Simulation summary

We ran CCSD(T)//ωB97X-D3(BJ) on gaseous SeH(OiPr) (name: hydrido(isopropoxo)selenium) (remark: not checked against measurements) and found that its VIE is 9.06 eV, its adiabatic electron affinity (AEA) is 0.56 eV and its first VDE of the corresponding monoanion is 2.13 eV.
When H atom adsorbed on Mo(110) at a SiCl precoverage of 7.1 nm⁻² (cell cross-section 1.12 nm^2) is calculated with rev-vdW-DF2 (remark: this method missed its lab check on clean surfaces), the E_f [reference species: H₂(g)] is -0.23 eV and the change in adsorbate binding energy from the clean surface (positive = weakened, negative = strengthened) is 0.47 eV.
We ran r²SCAN+rVV10 on the reaction OMe* → O* + CH3* (ligand's decomposition on a metal; following MeOH → OMe* + H) on Ru(0001) surface, no adsorbates or surface termination groups (periodic surface cell, 1.01 nm²) and found that its ΔE_ZPE of activation is -0.11 eV and its zero-point vibrational energy (ZPVE) correction to the reaction energy is -0.13 eV.
We ran r²SCAN+rVV10 on anatase TiO₂ co-doped with 2 Al substituting for Ti and 2 interstitial H per 8 formula units (most stable configuration found, fully relaxed cell, P21 symmetry) (remark: not checked against measurements) and found that its average Ti bond length is 1.935 Å, its minimum Ti bond distance d_min is 1.879 Å, its effective co-ordination number of titanium is 5.7, its maximum deviation of titanium from its ideal crystallographic position is 0.12 Å, its average Al bond length is 1.900 Å and its minimum Al bond distance d_min is 1.859 Å.
When vacancy-mediated migration of silicon in TaC (space group No. 225) (substitutional on the C site, paired with V_C) is calculated with r2SCAN (remark: not checked against measurements), the solute–vacancy binding energy (positive = attractive) is 0.14 eV.
We ran HSE06 (partly with r²SCAN force constants) + T-matrix and Boltzmann transport on a carbon atom occupying a beryllium lattice site in wurtzite BeO (C relaxed into a vacancy–C_i-like complex with q = -4, phonon–electron scattering omitted, directional avg.) (remark: the same calculation in r2SCAN missed its lab check on dopants that give free carriers; the defect's scattering is probably a little low) and found that its lattice thermal conductivity at room temperature for a defect concentration of 1 × 10¹⁷ cm⁻³ is 381 W/m·K, its phonon thermal conductivity at room temperature and a defect density of 1 × 10¹⁸ cm⁻³ is 367 W/m·K, its lattice thermal conductivity at room temperature for a defect concentration of 1 × 10¹⁹ cm⁻³ is 272 W/m·K, its phonon thermal conductivity at room temperature and a defect density of 1 × 10²⁰ cm⁻³ is 95.5 W/m·K and its κ_lat(300 K) at a defect concentration of 1×10²¹ cm⁻³ is 24.3 W/m·K.
When the electron-induced heterolytic cleavage HfH₂ → HfH⁺ + H⁻ in the gas phase is calculated with r²SCAN-D4//ωB97X-D3(BJ) (remark: not checked against measurements), the thermochemical threshold at 0 K is 9.08 eV.
When a complex of a carbon interstitial and a boron atom occupying a silicon lattice site in 4H-SiC (4H polytype, charge 0, Cs symmetry, local vibrational mode: the highest of 5, shared by the defect's B and C) is calculated with HSE06 at r²SCAN's lattice, the harmonic vibrational wavenumber is 1402 cm-1.
When the reaction O-Zr(C5H5)(NMe2)2* + H → O-Zr(C5H5)(NMe2)* + HNMe2 (ligand's removal by a hydrogen atom; following O-H* + ZrCp(NMe2)3 → O-Zr(C5H5)(NMe2)2* + HNMe2; the grafted Zr is bonded to one O of the surface) on SiO₂(101) surface (α-cristobalite) bearing 4.9 OH/nm² as single silanols (periodic surface cell, 1.63 nm²) is calculated with r²SCAN+rVV10 (remark: not checked against measurements), the apparent barrier referenced to separated reactants is -0.45 eV.
We ran transition-state theory on HSE06-D3(BJ)//r²SCAN+rVV10 on the reaction O-H* + HfI4 → O-HfI3* + HI on β-Si3N4(0001) with 6.0 OH and 6.0 NH per nm² (1.50 nm² cell, gas at 10 Pa) (remark: not checked against measurements; the slab has a lower form) and found that its Arrhenius activation energy of the gaseous product's desorption step, 250 °C is 0.43 eV and its log10 of the rate coefficient for desorption of the gaseous product in s⁻¹ at 250 °C is 10.5.
When an O atom (neighbours Ga at 1.85 Å (which has 3 O), In at 2.19 Å (5 O), In at 2.20 Å (6 O); 3.21 Å from the defect) at an O vacancy (charge +1; the missing O was bonded to 1 Ga and 3 Zn; nearest metals Ga at 1.9 Å, Zn at 2.1 Å, Zn at 2.8 Å, Zn at 3.1 Å and Ga at 3.3 Å) in amorphous InGaZnO₄ generated with a cooling rate of 3 K/ps is calculated with r2SCAN (remark: not checked against measurements; a learned potential made the glass; it may ionize in a larger cell; this form is never the stable one in HSE06), the ¹⁷O isotropic hyperfine coupling constant is -39.0 MHz, the smallest-magnitude principal component of the oxygen-17 hyperfine interaction is -28.4 MHz, the ¹⁷O HFC tensor principal value of intermediate magnitude is -28.5 MHz and the ¹⁷O hyperfine principal value (largest in magnitude) is -60.3 MHz.
When the jump of one solute V atom into a neighboring W vacancy in W (space group Im-3m) (2.74 Å jump with fractional vector 0.5, 0.5, 0.5) is calculated with r2SCAN (remark: not checked against measurements), the activation barrier for the jump is 1.65 eV.
When the reaction CH2CH(CH2)O* → CH2CH(CH)O* + H* on Ir(111) is calculated with optB88-vdW//rev-vdW-DF2 (remark: not checked against measurements), the ΔE of reaction with adsorbates at infinite separation is 0.52 eV.
When the recoil ejection of F from the surface of initially bare Si(100), with buckled dimers (p(2×2)), then modified (added F: 5.1 per nm²) (kick along the outward normal to the F atom, which has 1 F-Si bond to the surface and is outermost, 1.18 nm² cell at 0 K) is calculated with r2SCAN, the F–Si internuclear separation for the bond holding it to the surface before the recoil is applied is 1.61 Å and the net atomic charge from Bader analysis of the F atom about to be kicked is -0.85 e.
When SiCl₃N(C(CH₃)(NCH(CH₃)₂))(CH(CH₃)₂)* → iPr-amd* + SiCl₃* on the Co/Si-terminated CoSi(100) surface (iPr-amd: N,N'-diisopropylacetamidinate) is calculated with harmonic transition-state theory on RPBE//rev-vdW-DF2 (remark: a lower, chelated state may have been missed; only an estimate, as no saddle converged; further bonds break past the saddle; the reactant is unbound in this method, so this means little), the log10 k_fwd (s⁻¹) at 200 °C is -7.5, the log10 k_fwd (s⁻¹) at 300 °C is -4.3 and the log10 k_fwd (s⁻¹) at 400 °C is -2.0.
When thermal ALD of IrSi on Si-terminated IrSi(011) (axes b < a < c) from Ir(C2H4)2Cp, then Si2Cl6, then H2 (doses: 10 Pa for 2 s then 100 Pa for 10 s then 100 Pa for 10 s, with 5 s purges) is calculated with a mean-field microkinetic model on RPBE//rev-vdW-DF2 (worse than guessing on published processes) (remark: this model missed its lab check; growth from the precursor alone may be false; the model has no sink for the precursor's carbon, so any that stays limits growth; no growth of IrSi; that may be false, as this functional puts deposition too far uphill), the net number of Ir atoms deposited per unit area per cycle at 100 °C is 0.00 atoms/nm², the net number of Si atoms deposited per unit area per cycle at 100 °C is 0.00 atoms/nm², the net number of Ir atoms deposited per unit area per cycle at 200 °C is 0.00 atoms/nm², the net number of Si atoms deposited per unit area per cycle at 200 °C is 0.00 atoms/nm², the net number of Ir atoms deposited per unit area per cycle at 300 °C is 0.00 atoms/nm² and the net number of Si atoms deposited per unit area per cycle at 300 °C is 0.00 atoms/nm².